Computed values

Formula; Symmetry; Theory; Result
hexagonal NaEu3N; P6_3/mmc; r2SCAN; volume 33 Å³/atom
VCo2Cu; Fm-3m; r2SCAN; "shear modulus 91 GPa; Young's modulus 235 GPa"
CsAgAu2S2; Cmcm; r2SCAN; electronic permittivity by r2SCAN 5.05
orthorhombic Cr3Ge5O16; Imm2; r²SCAN+U; formation energy -2.0 eV/atom